Simulation summary

Compound  Symmetry  Case  Method  Remark  Result
β-NaS  P63/mmc  +3% biaxial strain in the (0001) plane  DFT (r2SCAN)  -  strain normal to the (0001) plane -1.161 %
Ti₄W₃IrSi₈  Pm  at 8 GPa  rSCAN  doubtful: it relaxed to a cell whose proportions differ from the given one's by over 8%  volume 13.7 Å³ per atom